Computed values

Q: What does HSE give for CsRbInSb2 (Pnma)?
A: The computed energy gap is 1.42 eV.

Task: estimate the HSE result for BeSiN2 (P-4m2).
Answer: computed energy gap 4.71 eV

Task: estimate the r²SCAN result for ZnOs4Ti2Si (R-3m).
Answer: computed energy gap 0.00 eV

Task: estimate the HSE result for In2Zn4LiNaTe8 (Pm).
Answer: computed energy gap 2.04 eV

Q: What does r²SCAN give for V2CdMg2O8 (P2_1/c)?
A: The computed energy gap is 3.82 eV.

Task: estimate the HSE result for ordered Mg0.25Zn0.75Sb (P2_1).
Answer: computed energy gap 0.73 eV

Task: estimate the r²SCAN result for BiZnMgCsSe (C222_1).
Answer: computed energy gap 1.38 eV

Q: What does G0W0 with spin-orbit coupling give for Si3Te5S (P21/c)?
A: The computed energy gap is 2.17 eV.

Task: estimate the HSE result for MoVNb2Se6 (P6_322).
Answer: computed energy gap 0.95 eV

Task: estimate the r²SCAN result for GaVO4 (gallium vanadate) (F-43m).
Answer: computed energy gap 3.97 eV

Q: What does HSE give for chalcopyrite copper aluminum sulfide (I-42d)?
A: The computed energy gap is 3.15 eV.
In the lab, it shows a band gap of 3.49 eV (chalcopyrite, direct).

Task: estimate the HSE result for In4BeZnS8 (F-43m).
Answer: computed energy gap 2.45 eV